Computed values

* rock-salt MgO with 2 Be for Mg in 16 formula units, one quasi-random cell, (001) film at 0% biaxial strain, space group Cm, pseudocubic axes a ≤ b: GGA-PBEsol (remark: not checked against measurements; includes local shifts around the defects) mean polar displacement of Mg along a 0.027 Å, mean polar displacement of Mg along b 0.012 Å, mean polar displacement of Mg along c 0.027 Å, ionic polarization from formal charges 19.2 μC/cm²